Simulation summary

According to r²SCAN+rVV10, substitutional Cu on the Ni site in Al5LaNi2 in Immm (1/8 substitution) (remark: doubtful: it includes the strain energy of another functional's geometry) has a substitution energy E_sub of 0.80 eV. At the r2SCAN meta-GGA level, substitutional Cd on the Ag site (next to 8 Ag and 4 Au) in Ag2Au in Fddd (1/16 substitution) shows a cell parameter a of 5.881 Å, a cell parameter along the b axis of 5.888 Å, a cell length c of 24.21 Å, an average distance from the impurity site to the 12 nearest atoms of 2.921 Å and a ΔV_atom/V_atom of 0.557 %. According to r2SCAN meta-GGA, a (110) film of Cu2La (ca. 13 Å thick, outermost copper exchanged for germanium) has a work function Φ of 3.53 eV. At the PET-OMat-S (machine-learned potential) level, the (11-20) surface plane of AsBi2S in R-3m (6.0 Å thick film) shows a surface energy σ of 0.47 J m-2. According to DFT (PBEsol), Au substituting for Ni (5-fold site) in YNi3Si3 in I4/mmm (1 in 12) has a mean density of states in a window of roughly ±0.4 eV centred on EF of 0.376 states/eV per atom. According to HISS, a (100) film of ordered In0.25Ga0.75 (approximately 8 Å in thickness, {110}-oriented in the parent tetragonal frame, palladium in place of the outermost gallium) has a mean density of states in a window of roughly ±0.2 eV centred on EF of 0.322 states/eV per atom. According to evGW0@PBEsol, a neutral In-on-B antisite in InAl2BP4 in Pm (32-atom cell) has a theoretical maximum gap around the Fermi energy of 1.549 eV and a theoretical gap between the highest occupied and lowest unoccupied levels of 1.549 eV. At the r2SCAN meta-GGA level, P4Sc5Se in I4/m shows a heat of formation of -1.78 eV atom⁻¹.